First-principles data

| Formula | Case | Functional | Remark | Result |
|---|---|---|---|---|
| Si(111), with one H on each top Si atom | etch step (*Si)GeCl3 + H(g) → *Si• + GeHCl3(g) (H• breaking the last Ge-Si back bond, from the Ge side), 1.15 nm² cell | r²SCAN+rVV10 | not checked against measurements; its electronic state is in doubt | ΔE_rxn (separated reactants → adsorbed products, before desorption) -0.86 eV; energy change on desorption of the gaseous product 0.31 eV |
| splitting of an AlH adsorbate into aluminum and hydrogen adatoms on the Al₃Ta(110) face terminated by its aluminum layer | - | r²SCAN+rVV10//rev-vdW-DF2 | this method puts whole depositions too far uphill | reaction energy with each species adsorbed separately -0.16 eV |